DFT results

When HfSnGe2O8 (space group Cmmm, No. 65) is calculated with SevenNet-0 (machine-learned potential), the average volume per atom is 11.2 A^3/atom. We ran PET-OMAD-S+D3(BJ) (machine-learned potential) on TiPtS4 (space group P2/m, No. 10) (remark: without LO-TO splitting) and found that its highest-frequency Γ mode without LO–TO splitting is 374 cm^-1. When WSiC2 (space group P63mc, No. 186) is calculated with DFT (PBEsol), the crystal density is 8.496 g/cm3, the mean nearest-neighbour distance is 1.927 Å, the a is 3.086 Å, the c lattice constant is 11.18 Å and the average distance from the W site to its 4 nearest neighbors is 2.046 Å. When HfMoS3Te (space group P3m1) is calculated with rev-vdW-DF2, the D(E) averaged from about 0.2 eV below to about 0.2 eV above EF is 0.268 states/eV per atom.